Simulation summary

Within DFT (PBE), cubic BaF2 (Fm-3m) (+1.5% uniaxial strain along [110]) is found to have a conduction-band effective mass of 0.48 m₀.

Within DFT (PBEsol), tetragonal ScCo₂Si₂ (I4/mmm) is found to have a bulk elastic modulus of 172 GPa.

In experiments on ScB2 (P6/mmm) at ambient pressure, the density is 3.667 g/cm³ (X-ray density). In experiments on ScB2 (hexagonal, P6/mmm) at ambient pressure, a = 3.146, c = 3.518 Å. Within DFT (PBEsol), AlB2-type scandium diboride (at 6 GPa) is found to have a lattice parameter a of 3.099 Å, a c lattice constant of 3.445 Å, a ρ of 3.858 g/cc, a mean nearest-neighbor separation of 2.021 Å, a minimum first-shell distance around B of 1.789 Å and a longest B bond length in the first coordination shell of 1.789 Å.

Within PET-MAD-S 1.6 (machine-learned potential), LaLiSi3 (I4mm) is found to have a heat of formation of -0.34 eV atom⁻¹.